First-principles data

Crystal; Case; Functional; Remark; Change in n-type Schottky barrier height, ΔSBH_n (positive with rising EWF) [eV]
O vacancy in a stack of monoclinic HfO2(010) sandwiched between TiN(001) electrodes; 4.4 Å from the electrode's outer plane at interface 1, in the monoclinic HfO2, at a site bonded to 4 Hf, 9.4×10¹³ per cm²; DFT-r2SCAN; "one site in one model; another form of the defect shifts it differently; only its sign was checked against measurements"; 0.11